Calculated properties

According to r2SCAN meta-GGA, ZrCo5Zn7 (Imm2) has a 4d-projected local density of states at the Fermi level per eV per zirconium atom of 0.89, a 3d-projected local density of states at the Fermi level per eV per cobalt atom of 0.66 and a 3d-projected local density of states at the Fermi level per eV per zinc atom of 0.011.
At the r2SCAN meta-GGA level, Zr3SnCN (P-3m1) shows a 4d-projected local density of states at the Fermi level per eV per zirconium atom of 0.33, a 5s-projected local density of states at the Fermi level per eV per tin atom of 0.015, a 5p-projected local density of states at the Fermi level per eV per tin atom of 0.13, a 2p-projected local density of states at the Fermi level per eV per carbon atom of 0.044 and a 2p-projected local density of states at the Fermi level per eV per nitrogen atom of 0.066.
According to r2SCAN meta-GGA, Cr4CuSe8 (F-43m, no. 216) has a 3d-projected local density of states at the Fermi level per eV per copper atom of 0.43, a 3d-projected local density of states at the Fermi level per eV per chromium atom of 0.38 and a 4p-projected local density of states at the Fermi level per eV per selenium atom of 0.40.
At the r2SCAN+rVV10 level, W2CrSe4S2 (Pc, no. 7) shows a 3d-projected local density of states at the Fermi level per eV per chromium atom of 0.75, a 5d-projected local density of states at the Fermi level per eV per tungsten atom of 0.22, a 4p-projected local density of states at the Fermi level per eV per selenium atom of 0.043 and a 3p-projected local density of states at the Fermi level per eV per sulfur atom of 0.26.
According to r2SCAN meta-GGA, Ir2O2F3 (C2/c, no. 15) has a 5d-projected local density of states at the Fermi level per eV per iridium atom of 0.73, a 2p-projected local density of states at the Fermi level per eV per oxygen atom of 0.35 and a 2p-projected local density of states at the Fermi level per eV per fluorine atom of 0.056.
According to r2SCAN meta-GGA, Zn2Ta3N (P4132, no. 213) has a 5d-projected local density of states at the Fermi level per eV per tantalum atom of 0.26, a 3d-projected local density of states at the Fermi level per eV per zinc atom of 0.010 and a 2p-projected local density of states at the Fermi level per eV per nitrogen atom of 0.036.
According to r2SCAN meta-GGA, Ru2BaO8 (C2/m, no. 12) has a 5d-projected local density of states at the Fermi level per eV per barium atom of 0.077, a 4d-projected local density of states at the Fermi level per eV per ruthenium atom of 1.17 and a 2p-projected local density of states at the Fermi level per eV per oxygen atom of 0.46.
At the r2SCAN meta-GGA level, Al2Au8V (Cm, no. 8) shows a 3d-projected local density of states at the Fermi level per eV per vanadium atom of 1.04, a 5d-projected local density of states at the Fermi level per eV per gold atom of 0.076 and a 3p-projected local density of states at the Fermi level per eV per aluminum atom of 0.33.
According to r2SCAN meta-GGA, Al2CaGe2 (P63/mmc, no. 194) has a 3d-projected local density of states at the Fermi level per eV per calcium atom of 0.096, a 3p-projected local density of states at the Fermi level per eV per aluminum atom of 0.039, a 4s-projected local density of states at the Fermi level per eV per germanium atom of 0.014 and a 4p-projected local density of states at the Fermi level per eV per germanium atom of 0.13.
According to r2SCAN meta-GGA, Zn4Pt2Ca (P42/mnm, no. 136) has a 3d-projected local density of states at the Fermi level per eV per calcium atom of 0.22, a 5d-projected local density of states at the Fermi level per eV per platinum atom of 0.15 and a 3d-projected local density of states at the Fermi level per eV per zinc atom of 0.008.
According to r2SCAN+rVV10, Np3Te4 (I-43d, no. 220) has a 6d-projected local density of states at the Fermi level per eV per neptunium atom of 0.48, a 5f-projected local density of states at the Fermi level per eV per neptunium atom of 0.69, a 5s-projected local density of states at the Fermi level per eV per tellurium atom of 0.007 and a 5p-projected local density of states at the Fermi level per eV per tellurium atom of 0.059.
According to r2SCAN meta-GGA, Ag6SeF12 (R-3, no. 148) has a 4d-projected local density of states at the Fermi level per eV per silver atom of 0.89, a 4p-projected local density of states at the Fermi level per eV per selenium atom of 0.027 and a 2p-projected local density of states at the Fermi level per eV per fluorine atom of 0.19.
According to r2SCAN meta-GGA, SnIr2La2 (Immm, no. 71) has a 5d-projected local density of states at the Fermi level per eV per lanthanum atom of 0.52, a 4f-projected local density of states at the Fermi level per eV per lanthanum atom of 0.092, a 5d-projected local density of states at the Fermi level per eV per iridium atom of 0.69, a 5s-projected local density of states at the Fermi level per eV per tin atom of 0.047 and a 5p-projected local density of states at the Fermi level per eV per tin atom of 0.68.
According to r2SCAN+rVV10, Sn5SbTe4 (I4/mmm) has a 5s-projected local density of states at the Fermi level per eV per tin atom of 0.097, a 5p-projected local density of states at the Fermi level per eV per tin atom of 0.11, a 5s-projected local density of states at the Fermi level per eV per antimony atom of 0.031, a 5p-projected local density of states at the Fermi level per eV per antimony atom of 0.57, a 5s-projected local density of states at the Fermi level per eV per tellurium atom of 0.011 and a 5p-projected local density of states at the Fermi level per eV per tellurium atom of 0.17.
At the r2SCAN meta-GGA level, PdNiTi2 (Pm, no. 6) shows a 3d-projected local density of states at the Fermi level per eV per titanium atom of 1.09, a 3d-projected local density of states at the Fermi level per eV per nickel atom of 0.50 and a 4d-projected local density of states at the Fermi level per eV per palladium atom of 0.18.
According to r2SCAN meta-GGA, Co5La2B4 (C2/m, no. 12) has a 5d-projected local density of states at the Fermi level per eV per lanthanum atom of 0.27, a 4f-projected local density of states at the Fermi level per eV per lanthanum atom of 0.066, a 3d-projected local density of states at the Fermi level per eV per cobalt atom of 0.72 and a 2p-projected local density of states at the Fermi level per eV per boron atom of 0.20.
At the r2SCAN meta-GGA level, Zn2Ir3Ti (Cmmm, no. 65) shows a 3d-projected local density of states at the Fermi level per eV per titanium atom of 0.15, a 5d-projected local density of states at the Fermi level per eV per iridium atom of 0.22 and a 3d-projected local density of states at the Fermi level per eV per zinc atom of 0.012.
At the r2SCAN meta-GGA level, ScU2B6C3 (P6/mmm, no. 191) shows a 6d-projected local density of states at the Fermi level per eV per uranium atom of 0.12, a 5f-projected local density of states at the Fermi level per eV per uranium atom of 1.63, a 3d-projected local density of states at the Fermi level per eV per scandium atom of 0.49, a 2p-projected local density of states at the Fermi level per eV per boron atom of 0.090 and a 2p-projected local density of states at the Fermi level per eV per carbon atom of 0.12.
At the r2SCAN+U level, Ni3SbP4O16 (Pm, no. 6) shows a 3d-projected local density of states at the Fermi level per eV per nickel atom of 0.12, a 5s-projected local density of states at the Fermi level per eV per antimony atom of 0.00, a 5p-projected local density of states at the Fermi level per eV per antimony atom of 0.001, a 3p-projected local density of states at the Fermi level per eV per phosphorus atom of 0.003 and a 2p-projected local density of states at the Fermi level per eV per oxygen atom of 0.085.
According to r2SCAN meta-GGA, AlCuNi4 (P-1, no. 2) has a 3d-projected local density of states at the Fermi level per eV per nickel atom of 0.98, a 3d-projected local density of states at the Fermi level per eV per copper atom of 0.15 and a 3p-projected local density of states at the Fermi level per eV per aluminum atom of 0.22.
At the r2SCAN meta-GGA level, Sn2Mn2Ba (I4/mmm, no. 139) shows a 5d-projected local density of states at the Fermi level per eV per barium atom of 0.12, a 3d-projected local density of states at the Fermi level per eV per manganese atom of 0.15, a 5s-projected local density of states at the Fermi level per eV per tin atom of 0.005 and a 5p-projected local density of states at the Fermi level per eV per tin atom of 0.11.
At the r2SCAN meta-GGA level, Pt5Mg4Y (P4/mmm, no. 123) shows a 4d-projected local density of states at the Fermi level per eV per yttrium atom of 0.35 and a 5d-projected local density of states at the Fermi level per eV per platinum atom of 0.15.
At the r2SCAN meta-GGA level, Ru3Co (P63/mmc, no. 194) shows a 3d-projected local density of states at the Fermi level per eV per cobalt atom of 0.95 and a 4d-projected local density of states at the Fermi level per eV per ruthenium atom of 0.93.
According to r2SCAN meta-GGA, SnAu5Y6 (Cmmm, no. 65) has a 4d-projected local density of states at the Fermi level per eV per yttrium atom of 0.73, a 5d-projected local density of states at the Fermi level per eV per gold atom of 0.078, a 5s-projected local density of states at the Fermi level per eV per tin atom of 0.026 and a 5p-projected local density of states at the Fermi level per eV per tin atom of 0.25.
At the r2SCAN meta-GGA level, Y6SiP2S3 (C2/m, no. 12) shows a 4d-projected local density of states at the Fermi level per eV per yttrium atom of 0.40, a 3p-projected local density of states at the Fermi level per eV per silicon atom of 0.13, a 3p-projected local density of states at the Fermi level per eV per phosphorus atom of 0.066 and a 3p-projected local density of states at the Fermi level per eV per sulfur atom of 0.057.
At the r2SCAN meta-GGA level, Pd2Ni5Co (Immm, no. 71) shows a 3d-projected local density of states at the Fermi level per eV per cobalt atom of 0.93, a 3d-projected local density of states at the Fermi level per eV per nickel atom of 0.85 and a 4d-projected local density of states at the Fermi level per eV per palladium atom of 0.52.
At the r2SCAN meta-GGA level, SnCu2Na2S4 (C2/m, no. 12) shows a 3d-projected local density of states at the Fermi level per eV per copper atom of 0.052, a 5s-projected local density of states at the Fermi level per eV per tin atom of 0.007, a 5p-projected local density of states at the Fermi level per eV per tin atom of 0.001 and a 3p-projected local density of states at the Fermi level per eV per sulfur atom of 0.039.
According to r2SCAN meta-GGA, Cr4InSe8 (F-43m, no. 216) has a 5s-projected local density of states at the Fermi level per eV per indium atom of 0.001, a 5p-projected local density of states at the Fermi level per eV per indium atom of 0.017, a 3d-projected local density of states at the Fermi level per eV per chromium atom of 0.62 and a 4p-projected local density of states at the Fermi level per eV per selenium atom of 0.63.
According to r2SCAN meta-GGA, Ga3HfSc5 (P63/mcm, no. 193) has a 3d-projected local density of states at the Fermi level per eV per scandium atom of 0.99, a 5d-projected local density of states at the Fermi level per eV per hafnium atom of 1.11, a 4s-projected local density of states at the Fermi level per eV per gallium atom of 0.010 and a 4p-projected local density of states at the Fermi level per eV per gallium atom of 0.18.
At the r2SCAN meta-GGA level, Au6Ca2Si3 (P-62m, no. 189) shows a 3d-projected local density of states at the Fermi level per eV per calcium atom of 0.37, a 5d-projected local density of states at the Fermi level per eV per gold atom of 0.12 and a 3p-projected local density of states at the Fermi level per eV per silicon atom of 0.59.
According to r2SCAN meta-GGA, Ga3Y3Si (Imm2, no. 44) has a 4d-projected local density of states at the Fermi level per eV per yttrium atom of 0.73, a 4s-projected local density of states at the Fermi level per eV per gallium atom of 0.013, a 4p-projected local density of states at the Fermi level per eV per gallium atom of 0.18 and a 3p-projected local density of states at the Fermi level per eV per silicon atom of 0.14.
According to r2SCAN meta-GGA, ZnAuBaGe2 (I-4m2, no. 119) has a 5d-projected local density of states at the Fermi level per eV per barium atom of 0.34, a 5d-projected local density of states at the Fermi level per eV per gold atom of 0.11, a 3d-projected local density of states at the Fermi level per eV per zinc atom of 0.011, a 4s-projected local density of states at the Fermi level per eV per germanium atom of 0.026 and a 4p-projected local density of states at the Fermi level per eV per germanium atom of 0.37.